First-principles data

With RPBE//rev-vdW-DF2, we obtain for the elementary step RhH* → Rh* + H* on the (110) surface of RhAl with mixed Al/Rh termination (remark: this method puts whole depositions too far uphill) a reaction energy (each species adsorbed separately) of -0.01 eV.
Calculations on the elementary step Al(C₂H₅)Br₂* → AlBr₂* + C₂H₅* on Al-terminated γ-phase TiAl(110) with RPBE//rev-vdW-DF2 (remark: this method puts whole depositions too far uphill) yield a reaction energy (each species adsorbed separately) of 0.10 eV.
With rev-vdW-DF2, we obtain for the surface reaction CCCHCHCCO_ads → CCHCHCC_ads + CO_ads over Mo(111) (remark: not checked against measurements) a reaction energy (each species adsorbed separately) of 0.52 eV.
With rev-vdW-DF2, we obtain for the reaction SiH3F* → SiH2F* + H* on Si-terminated hexagonal MoSi2(10-11) (remark: not checked against measurements; the surface itself rearranges; a pose with a barely broken bond is lower) a reaction energy (each species adsorbed separately) of -0.93 eV.
With r²SCAN+rVV10//rev-vdW-DF2, we obtain for H₂* → 2 H* on Ru(101̄1) (remark: not checked against measurements) a reaction energy (each species adsorbed separately) of -0.92 eV.
With RPBE//r²SCAN+rVV10, we obtain for the reaction SiH2* → Si* + H2(g) (elimination from an adsorbed fragment; the group's H leaves with one of its own H atoms) bridging the two atoms of one dimer (Ge and Ge) on otherwise adsorbate-free Ge(001)-(2×1) (2.56 nm² cell) (remark: not checked against measurements) a reaction energy (to the separated products) of 0.96 eV, a reaction energy (to the adsorbed products, before desorption) of 0.99 eV and a desorption energy of the gaseous product of -0.03 eV.
With r²SCAN+rVV10//rev-vdW-DF2, we obtain for SiCl₃CH₂CHCH₂* → CH₂CHCH₂* + SiCl₃* on Si-terminated RhSi(011) (MnP type, lattice parameters b < a < c) (remark: not checked against measurements) a reaction energy (each species adsorbed separately) of -0.82 eV.
Calculations on the reaction Mo(CO)6 → Mo(CO)5* + CO on TiN(111) capped with a complete F layer in place of the next N layer (0.93 nm² cell) with optB88-vdW//r²SCAN+rVV10 (remark: not checked against measurements) yield a reaction energy (from the separated reactants to the adsorbed products) of 0.59 eV, a reaction energy (from the separated reactants to the separated products) of 0.82 eV and a desorption energy of the gaseous product of 0.23 eV.
Calculations on the surface reaction H₂* + Cl* → HCl* + H* on the Al/Ir-terminated IrAl(110) surface with RPBE//rev-vdW-DF2 (remark: not checked against measurements) yield a reaction energy (each species adsorbed separately) of 0.04 eV.
With rev-vdW-DF2, we obtain for the decomposition CH₃CH₂CH* → CH₃CH₂C* + H* over Ni-terminated δ-Ni₂Si(100), indexed with b < a < c (remark: not checked against measurements) a reaction energy (each species adsorbed separately) of 0.21 eV.
Calculations on the reaction SiH2Cl* → SiH2* + Cl* (further dissociation; following SiH2Cl2 → SiH2Cl* + Cl*; the grafted Si is bonded to three Rh of the surface) on clean rhodium (111) surface (0.99 nm² cell) with r²SCAN+rVV10 (remark: not checked against measurements; r2SCAN+rVV10's magnetism here may be an artefact) yield a reaction energy of -0.58 eV.
With RPBE//rev-vdW-DF2, we obtain for the reaction SiCl2OCH(CH3)2* → SiClOCH(CH3)2* + Cl* on Si-terminated C54-TiSi2(111) (remark: not checked against measurements) a reaction energy (each species adsorbed separately) of 0.18 eV.
With HSE06-D3(BJ)//r²SCAN+rVV10, we obtain for the etch step *In + *OH + HF(g) + NH3(g) → *In-F + H2O(g) + NH3(g) (HF turning OH into H2O, with NH3 as the proton's relay, with its F going to In) on a-InGaZnO₄, surface OH number density = 6.9 per nm² (1.16 nm² cell) (remark: not checked against measurements; one patch of a glass that a learned potential made; other bonds change too; the surface is metastable, as it has a lower form) a reaction energy (from the separated reactants to the separated products) of -0.26 eV.
Calculations on the reaction N-H* + Hf(OtBu)4 → N-Hf(OtBu)3* + tBuOH (Hf(OtBu)4 = tetrakis(tert-butoxo)hafnium) at a full inhibitor layer of butanal (bound by butanal → C4H8O*; 0.9 per nm²) on amorphous Si₃N₄, surface groups: 4.3 NH₂/nm² + 4.3 NH/nm² (1.16 nm² cell) with rev-vdW-DF2//r²SCAN+rVV10 (remark: not checked against measurements; its edge-sharing tetrahedra may be unusually reactive; one patch of a glass that a learned potential made; the separated products may be too high; the slab has a lower form) yield a reaction energy (from the separated reactants to the separated products) of -0.37 eV.
With r²SCAN+rVV10//rev-vdW-DF2, we obtain for the step with initial state cyclo[CCCH₂CH₂CH(O)CH]* and final state CCH₂CH₂CH(O)CHC* on W (110) (remark: not checked against measurements) a reaction energy (each species adsorbed separately) of -0.47 eV.
With HSE06-D3(BJ)//r²SCAN+rVV10, we obtain for the reaction O-H* + O-AlEt2* → (O)2AlEt* + C2H6 (later ligand exchange; following O-H* + AlEt3 → O-AlEt2* + C2H6; the grafted Al is bonded to one O and one OH of the surface) on non-crystalline SiO₂ with 4.1 surface OH per nm² (1.45 nm² cell) (remark: not checked against measurements; one patch of a glass that a learned potential made) a reaction energy (to the separated products) of -0.61 eV, a reaction energy (to the adsorbed products, before desorption) of -1.13 eV and a desorption energy of the gaseous product of 0.53 eV.